DFT results

* Ge2Si3C3Sn2 (P3m1, trigonal): PW91 average DOS within approximately ±0.4 eV of the Fermi level 0.090 states/eV per atom
* C16 Zr2Ni (I4/mcm, tetragonal), Ag substitutional on Ni (AgNi), Ag doping level: 25%: GGA-PBE average DOS within approximately ±0.4 eV of the Fermi level 1.241 states/eV per atom
* ZrVC2 (P4/mmm, tetragonal), +1.5% biaxial strain in the (001) plane: GGA-PBE average DOS within approximately ±0.4 eV of the Fermi level 0.457 states/eV per atom
* Ag3Sb (Pmm2, orthorhombic): PBEsol+D3(BJ) average DOS within approximately ±0.4 eV of the Fermi level 0.269 states/eV per atom